DFT results

amorphous InGaZnO_x (In/Ga/Zn molar ratio 2/3/1), Ga atom (neighbours O at 1.82, 1.91 and 1.92 Å; H at 1.61 Å; nearest metal Ga at 2.87 Å; 1.62 Å from the defect) at an O vacancy holding one H (charge +1; as H on metal; the missing O was bonded to 2 Ga and 1 Zn; nearest metals Ga at 1.7 Å, Ga at 1.7 Å, Zn at 2.6 Å, Ga at 3.5 Å and Zn at 3.5 Å) / HSE06 ΔSCF on r²SCAN geometries (remark: not checked against measurements; a learned potential made the glass; includes a lasting rearrangement of the glass; without the cell's charged background, about 0.2 eV higher per unit of positive charge) / Ga 2p BE shift vs. mean Ga BE of the defect-free film 0.23 eV
amorphous InGaZnO4 capped with amorphous Al2O3, Ga atom (bonded to 3 O at 1.77 to 1.86 Å and 1 N at 2.10 Å; bonded to the added N; 4.2 Å into the amorphous InGaZnO4 from the interface) at an O vacancy with added N (charge +5; 3.5 Å into the amorphous InGaZnO4 from the interface) in a stack / HSE06 ΔSCF (remark: atoms' shifts narrowly missed their lab check; one small model of the interface; includes a wider rearrangement of the stack; an unsure alignment; atoms move off their sites; the defect has rebonded away from its first site) / Ga 2p core-level shift with respect to the mean binding energy in the interior of a-InGaZnO4 without the defect 1.29 eV
a-InGaZnO4 (cooling rate 3 K/ps), Ga atom (neighbours O at 1.80, 1.84 and 1.91 Å; H at 1.59 Å; nearest metal Ga at 3.02 Å; 1.59 Å from the defect) at an O vacancy with one H 3.4 Å away (charge -1; as H on metal; the missing O was bonded to 2 Ga and 2 Zn; the metals nearest to the vacant site are Zn at 1.3 Å, Zn at 1.6 Å, Ga at 2.3 Å, In at 2.8 Å and Ga at 3.2 Å) / r²SCAN ΔSCF (remark: not checked against measurements; a learned potential made the glass; it may ionize in a larger cell; metals trap two of the electrons, and in HSE06 such forms are almost never as stable as charge +1; without the cell's charged background, about 0.2 eV higher per unit of positive charge) / Ga 2p BE shift vs. mean Ga BE of the defect-free film -0.34 eV
SiO2 on (1-100)-oriented GaN, Ga atom (bonded to 1 H at 1.54 Å and 3 N at 1.97 to 2.01 Å; bonded to the added H; 0.7 Å into the GaN from the interface) at an N vacancy with added 2 H (charge 0; spin moment 1 μB; 0.3 Å into the amorphous SiO2 from the interface) in a stack / r²SCAN ΔSCF on HSE06 geometries (remark: atoms' shifts narrowly missed their lab check; one small model of the interface; the mean of any spin-split line; atoms move off their sites; a lower structure may be missing) / Ga 2p core-level shift (CLS) referenced to the same atom in the defect-free cell -0.35 eV
a-GaZnO (Ga:Zn = 1:2), Ga atom (neighbours O at 1.82, 1.84 and 1.86 Å; H at 1.68 Å; nearest metal Zn at 2.77 Å; 1.68 Å from the defect) at an O vacancy with one H 4.0 Å away (charge -1; as H on metal; the missing O was bonded to 1 Ga and 2 Zn; the metals nearest to the vacant site are Zn at 1.4 Å, Zn at 1.7 Å, Ga at 2.1 Å, Ga at 3.1 Å and Zn at 3.2 Å) / HSE06 ΔSCF on r²SCAN geometries (remark: not checked against measurements; a learned potential made the glass; metals trap two of the electrons, and in HSE06 such forms are almost never as stable as charge +1; without the cell's charged background, about 0.2 eV higher per unit of positive charge) / Ga 2p BE shift vs. mean Ga BE of the defect-free film 0.05 eV
a-InGaO (In:Ga = 1:5), nearest metal to an H on metal at an O vacancy holding two H (charge 0) / HSE06 ΔSCF on r²SCAN geometries (remark: not checked against measurements; a learned potential made the glass; some sites include a lasting rearrangement of the glass) / Ga 2p BE shift vs. the defect-free film's Ga mean (average of 16 Ga sites) -0.29 eV / lowest Ga 2p chemical shift from the mean gallium binding energy in the defect-free film (16 sites where the atom is gallium) -0.90 eV / shift in Ga 2p core-electron binding energy (ΔCEBE) from the Ga average of the film without defects, maximum of 16 gallium sites 0.29 eV / Ga 2p binding energy shift scatter (1σ, 16 sites where the selected atom is Ga) 0.35 eV / Ga 2p core-level shift (CLS) from the mean Ga 2p binding energy of the defect-free film, averaged over the 5 sites with 3 O and 1 H nearest neighbours -0.17 eV / Ga 2p core-level shift (CLS) from the mean Ga 2p binding energy of the defect-free film, averaged over the 10 sites with 4 O and 1 H nearest neighbours -0.33 eV
amorphous In-Ga-Zn oxide (In:Ga:Zn = 3:1:1), Ga atom (neighbours O at 1.88, 1.93, 1.95, 1.95 and 1.98 Å; nearest metal Zn at 2.90 Å; 2.38 Å from the defect) at interstitial H (charge +1; as a hydroxyl; nearest metals Ga at 2.4 Å, In at 2.6 Å, Ga at 2.6 Å, In at 2.9 Å and In at 2.9 Å) / HSE06 ΔSCF on r²SCAN geometries (remark: not checked against measurements; a learned potential made the glass; without the cell's charged background, about 0.2 eV higher per unit of positive charge) / Ga 2p BE shift vs. mean Ga BE of the defect-free film 0.04 eV
a-GaZnO (Ga:Zn = 5:1), Ga atom (with a share of the trapped electrons; neighbours O at 1.89, 1.90, 1.95 and 2.10 Å; nearest metal Ga at 2.38 Å; 1.45 Å from the defect) at an O vacancy with one H 3.9 Å away (charge -1; as H on metal; the missing O was bonded to 2 Ga and 2 Zn; the metals nearest to the vacant site are Ga at 1.4 Å, Ga at 1.7 Å, Ga at 2.1 Å, Ga at 3.0 Å and Ga at 3.6 Å) / r²SCAN ΔSCF (remark: not checked against measurements; a learned potential made the glass; metals trap two of the electrons; without the cell's charged background, about 0.2 eV higher per unit of positive charge) / Ga 2p BE shift vs. mean Ga BE of the defect-free film -0.84 eV
HfO2 on GaN(0001), Ga atom (bonded to 3 N at 1.87 to 1.88 Å; 0.0 Å from the defect's centre; 1.2 Å into the GaN from the interface at the Ga face (0001) of GaN) at a Ga dangling bond (backed by three N) (charge +1; 1.2 Å into the GaN from the interface at the Ga face (0001) of GaN) in a stack / HSE06 ΔSCF (remark: atoms' shifts narrowly missed their lab check; one small model of the interface) / Ga 2p core-level shift (CLS) referenced to the same atom in the defect-free cell 1.59 eV
zinc-blende gallium phosphide, titanium substitutional on gallium, charge +1, atom: Ga with 4 P at 2.35 to 2.39 Å, 3.9 Å from the defect / r²SCAN ΔSCF (remark: such values missed their lab check, which had only other elements; one k-point can split like atoms by about 0.3 eV) / Ga 2p binding energy shift with respect to the pristine bulk 0.31 eV / Ga 2p BE shift due to initial-state effects, relative to the perfect lattice 0.33 eV / final-state term of the Ga 2p CLS (referenced to the defect-free bulk) -0.02 eV
a-InGaO (In:Ga = 1:2), Ga atom (neighbours O at 1.89, 1.89, 1.91, 2.00 and 2.07 Å; nearest metal Ga at 3.08 Å; 2.56 Å from the defect) at interstitial H (charge +1; as a hydroxyl; nearest metals Ga at 2.3 Å, Ga at 2.5 Å, Ga at 2.6 Å, In at 2.8 Å and In at 2.9 Å) / LAK ΔSCF on r²SCAN geometries (remark: not checked against measurements; a learned potential made the glass; without the cell's charged background, about 0.2 eV higher per unit of positive charge) / Ga 2p BE shift vs. mean Ga BE of the defect-free film 0.25 eV
Al2O3 on GaN(0001), Ga atom (bonded to 1 O at 1.91 Å and 3 N at 1.93 to 1.94 Å; bonded to the added O; 1.7 Å into the GaN from the interface at the N face (000-1) of GaN) at an N dangling bond (backed by three Ga) with O in place of the N (charge 0; 1.2 Å into the GaN from the interface at the N face (000-1) of GaN) in a stack / r²SCAN ΔSCF on HSE06 geometries (remark: atoms' shifts narrowly missed their lab check; one small model of the interface; the glass has partly ordered) / Ga 2p core-level shift relative to the mean binding energy inside defect-free GaN 0.39 eV
amorphous InGaZnO_x (In/Ga/Zn molar ratio 1/4/1), Ga atom (neighbours O at 1.83, 1.85, 1.85, 2.01 and 2.17 Å; nearest metal Ga at 2.93 Å), quenched, defect-free, sample ID 7 / LAK ΔSCF on r²SCAN geometries (remark: not checked against measurements; a learned potential made the glass) / Ga 2p BE shift vs. mean Ga BE of the defect-free film -0.15 eV